DFT results

crystal	case	functional	remark	decadic logarithm of the unimolecular rate constant (s⁻¹) for reaction of the adsorbed complex at 300 °C	decadic logarithm of the unimolecular rate constant (s⁻¹) for reaction of the adsorbed complex at 400 °C
α-cristobalite SiO2(101) with 2.4 OSiMe3 and 2.4 OH per nm²	reaction O-H* + InMe3 → O-InMe2* + CH4 (first ligand exchange), 1.63 nm² cell	transition-state theory on HSE06-D3(BJ)//r²SCAN+rVV10 with a ωB97M-V cluster correction	r2SCAN+rVV10 missed its lab check on barriers	5.5	6.5